DFT results

Si(100)-(2×1) surface with every surface dimer terminated by one H per atom, etch step (*Ge)2(*GeH)SiH + H(g) → (*Ge)2SiH2 + *GeH• (H• breaking the Si-Ge dimer bond, from the Si side; Ge in place of three of the site's Si neighbours), 1.18 nm² cell / HSE06-D3(BJ)//r2SCAN+rVV10 (remark: not checked against measurements) / reaction energy (from the separated reactants to the product): -1.37 eV
amorphous SiO2 with 2.1 OSiMe3 and 2.1 OH per nm², surface C atom (bonded to 3 H, and to O of the adsorbate; 1.9 Å below the adsorbate-free surface's top heavy atom) beside reacted RuO4 (turned into CH3O4Ru (with CH3 from the slab, on Si)), coverage 0.69 per nm² / r2SCAN on r2SCAN+rVV10 geometries (remark: one small patch, and a learned potential made the glass; the surface is metastable, as it has a lower form; other products may be lower) / Bader charge of C (ground state): 0.45 e / Bader charge of C (with the core hole, counting its charge): -0.60 e
reaction RuH2(PF3)4(g) + 4 N2O(g) → Ru(s) + 4 POF3(g) + H2(g) + 4 N2(g) / ωB97M-V with measured sublimation enthalpies (remark: this method missed its lab check) / reaction enthalpy at 298 K: -13.35 eV
gas-phase reaction e + TeO2F2 → TeO2F + F⁺ + 2e / r2SCAN-D4//ωB97X-D3(BJ) (remark: not checked against measurements) / thermochemical threshold energy at 0 K: 20.92 eV
ScCl on Al/Sc-terminated Al3Sc(111) with 12.1 preadsorbed N atoms/nm², 1.16 nm² cell / rev-vdW-DF2 (remark: this method missed its lab check on clean surfaces; the surface itself rearranges; the layer has a lower arrangement that the search missed; may include a further rebuilding of the surface) / formation energy (against Sc(s), HCl(g) and H2(g)): -5.00 eV / change in adsorption energy from the clean surface (positive if weaker): -2.70 eV
wurtzite-structure AlN with 16.7% of its cation sites occupied by B, (0001) film at 0% biaxial strain, one quasi-random Al40B8N48 cell / r2SCAN+rVV10 (remark: not checked against measurements) / longitudinal sound speed along c at open circuit: 11.23 km/s
amorphous InGaZnO4 surface bearing 6.9 OH groups per nm², reaction O-H* + O-Mg(C5H5)* → (O)2Mg* + CpH (later ligand exchange; following O-H* + MgCp2 → O-Mg(C5H5)* + CpH; the grafted Mg is bonded to one O and one OH of the surface), 1.16 nm² cell / transition-state theory on HSE06-D3(BJ)//r2SCAN+rVV10 (remark: r2SCAN+rVV10 missed its lab check on barriers; may be largely strain; one patch of a glass that a learned potential made; the products lie above the transition state) / log10 of the rate constant of crossing the barrier in s⁻¹ (100 °C): 3.6 / log10 of the rate constant of crossing the barrier in s⁻¹ (200 °C): 5.4 / log10 of the rate constant of crossing the barrier in s⁻¹ (300 °C): 6.7 / log10 of the rate constant of crossing the barrier in s⁻¹ (400 °C): 7.5
pair of neutral Ar and Cd atoms in vacuum, lowest electronic state found, classical scattering by the repulsive part of the potential, by centre-of-mass energy / scalar-relativistic CCSD(T) (remark: not checked against measurements) / momentum-transfer cross section (at 100 eV): 4.26 Å² / momentum-transfer cross section (at 300 eV): 2.52 Å² / momentum-transfer cross section (at 1000 eV): 1.34 Å²
slab model of the monoclinic Hf0.5Zr0.5O2 (111) surface (P21/c, free-standing, 5 cation layers), Hf and Zr in alternate planes, with 1 × (O added as a peroxide) on each face per 49 Å² cell / r2SCAN+rVV10 (remark: not checked against measurements) / spacing between cation layers 1 and 2 (counted from the face with the higher vacuum level): 2.817 Å / spacing between cation layers 2 and 3 (counted from the face with the higher vacuum level): 2.834 Å / spacing between cation layers 3 and 4 (counted from the face with the higher vacuum level): 2.833 Å / spacing between cation layers 4 and 5 (counted from the face with the higher vacuum level): 2.821 Å
β-Si3N4(0001) with 6.0 NH2 and 6.0 NH per nm², surface N atom (bonded to 2 Si, and to Al of the adsorbate; 1.5 Å below the adsorbate-free surface's top heavy atom) beside the adsorbed product of the step N-AlMeCl* + NH3 → N-AlCl(NH2)* + CH4 (earlier: AlMe2Cl monomer binds at N-H and loses Me as CH4), coverage 0.67 per nm² / HSE06 ΔSCF on r2SCAN+rVV10 geometries (remark: its lab check passed, but had no case like this; the product may have lower forms) / core-level N 1s binding energy (from the vacuum level of the adsorbate-free surface, calibrated to one measured line): 399.96 eV / core-level N 1s binding-energy shift (relative to the substrate's own line): -0.47 eV
gaseous Fe(C4H6)(CO)3⁺, doublet, cation of: (butadiene)tricarbonyliron / ωB97M-V//ωB97X-D3(BJ) / electronic energy of the quartet relative to the doublet: 0.33 eV
the fcc Cu(111) / 1 atomic plane of hcp Ru(0001) / fcc Cu(111) junction, listed from the bottom up, matched at 13:12:13 surface cells, strained by up to 1.8%, each crystal's close-packed rows turned from the last one's by 16° then 16°, the two leads aligned / LDA + Landauer transport (remark: the same calculation in r2SCAN missed its lab check on sharp joins of pure metals; an idealized interface; a layer is distorted or partly rebuilt; its magnetic state is unsure; a lower structure may exist) / specific resistance of one spin channel alone (spin up): 0.890 fΩ m² / specific resistance of one spin channel alone (spin down): 0.890 fΩ m²
pair of neutral Li and Tc atoms in vacuum, lowest electronic state found, relative to the separate atoms / scalar-relativistic PBE0 (remark: not checked against measurements) / interaction energy (1.4 Å apart): 4.231 eV / interaction energy (1.5 Å apart): 2.721 eV / interaction energy (1.6 Å apart): 1.713 eV / interaction energy (1.8 Å apart): 0.592 eV / interaction energy (2 Å apart): -0.387 eV / interaction energy (2.2 Å apart): -0.910 eV
a 3-layer stack of MoS2 in AbA BcB AbA stacking, sites lettered from the bottom, anions in capitals, in an applied vertical field D/ε0, positive upward, atoms held fixed / r2SCAN+rVV10 (remark: not checked against measurements) / out-of-plane electronic polarizability per area over ε0 (slope of the potential step against the field): 15.40 Å
the gas-phase dissociative ionization e⁻ + NbOCl3 → NbOCl2 + Cl⁺ + 2 e⁻ / CCSD(T)//ωB97X-D3(BJ) (remark: not checked against measurements; some of this molecule's thresholds have a large triples correction) / thermochemical threshold energy at 0 K: 17.36 eV
hydrolysis of Si(NH2)2(OH)-OSiH3 (a SiON cluster model) at the Si-O bond by liquid water, 3 further explicit waters, in pure water, associative path / PBE0-D3(BJ)/SMD//B3LYP-D4 (remark: this method missed its lab check) / Gibbs energy of the reactant complex relative to the separated reactants (25 °C): 5.7 kJ/mol / Gibbs energy of the first transition state relative to the separated reactants (Si-O forms and 2 H transfers, 25 °C): 52.6 kJ/mol / Gibbs energy of the first intermediate relative to the separated reactants (adduct, 25 °C): -12.2 kJ/mol / Gibbs energy of the second transition state relative to the separated reactants (H transfer, 25 °C): 3.6 kJ/mol / Gibbs energy of the second intermediate relative to the separated reactants (adduct, 25 °C): -2.3 kJ/mol / Gibbs energy of the third transition state relative to the separated reactants (Si-O forms and H transfer, 25 °C): 48.9 kJ/mol
amorphous oxide of In and Ga in the atomic ratio 2:1, In atom (bonded to 6 O at 2.14 to 2.21 Å), defect-free, quenched sample 2 / LAK on r2SCAN geometries (remark: such values missed their lab check, which had only other elements; a learned potential made the glass) / quadrupole coupling C_Q of ¹¹⁵In: -90 MHz
isolated Cu adatom on Cu(100) with 0.25 ML of Zr substituted into the surface layer / r2SCAN+rVV10 (remark: not checked against measurements; a lower route may have been missed; the adatom is metastable, as it's lower once it enters or rearranges the surface; the adatom is partly embedded, or the surface buckles under it; the added element's arrangement is assumed) / hopping diffusion barrier in the easiest direction: 0.651 eV / barrier for exchange with a surface atom: 0.472 eV
free-standing α-Ga2O3(10-10) slab (corundum, R-3c) with 6 cation layers, indexed on a 5.0 × 5.0 × 13.4 Å cell, bare / r2SCAN+rVV10 (remark: not checked against measurements) / mean bond length in cation layer 1 (counted from the surface, mean of both faces): 1.860 Å / mean bond length in cation layer 2 (counted from the surface, mean of both faces): 1.991 Å / mean bond length in cation layer 3 (counted from the surface, mean of both faces): 1.968 Å
amorphous Al2O3 with 7.2 OH per nm², inhibitor layer of bis(dimethylamino)dimethylsilane (bound by SiMe2(NMe2)2 + H* → SiC4H12N* + C2H7N), 1.11 nm² cell / rev-vdW-DF2//r2SCAN+rVV10 (remark: r2SCAN+rVV10 missed its lab check on layers' densities and losses; one patch of a glass that a learned potential made; the slab has a lower form) / reaction energy per added molecule (from 0 to 0.9 per nm²): -1.22 eV
amorphous multicomponent oxide with In, Ga and Zn cations in a mole ratio of 2:2:1, Zn atom (bonded to 3 O at 1.85 to 2.03 Å), defect-free, quenched sample 3 / DFT-r2SCAN (remark: such values missed their lab check; a learned potential made the glass) / quadrupole coupling C_Q of ⁶⁷Zn: 46.4 MHz / field-gradient asymmetry η: 0.75
reaction Ti(N(CH3)2)4* + H* → Ti(N(CH3)2)3* + HN(CH3)2* on Si-terminated C49-TiSi2(021) (axes a < c < b) / r2SCAN+rVV10//rev-vdW-DF2 (remark: the same calculation in rev-vdW-DF2 missed its lab check; the saddle is only one stage's, and another may be higher; DFT didn't follow the whole path) / activation barrier from the separately adsorbed reactants: 0.97 eV
hydroxylated wurtzite ZnO(0001), with 5.6 bridging OH per nm², etch step *Zn + *OH + HBr(g) → *Zn-Br + H2O(g) (HBr turning OH into H2O), 1.08 nm² cell / r2SCAN+rVV10 (remark: the polar slab has an unscreened field) / length of the new Zn-Br bond in the product: 2.59 Å
pair of neutral V and La atoms in vacuum, lowest electronic state found, head-on collision, by centre-of-mass energy / scalar-relativistic LDA (remark: not checked against measurements) / distance of closest approach (at 1 eV): 1.676 Å / distance of closest approach (at 3 eV): 1.624 Å / distance of closest approach (at 10 eV): 1.501 Å / distance of closest approach (at 30 eV): 1.324 Å / distance of closest approach (at 100 eV): 1.077 Å / distance of closest approach (at 300 eV): 0.850 Å